DFT results

underdense amorphous InGaZnO$_{4}$ of density 4.75 g/cm³, O atom (bonded to 1 In, 1 Ga and 1 Zn at 1.85 to 2.19 Å), defect-free, melt-quenched sample 4 | r2SCAN with semicore states (remark: such values missed their lab check; a learned potential made the glass) | ¹⁷O quadrupolar coupling constant C_Q: 5.53 MHz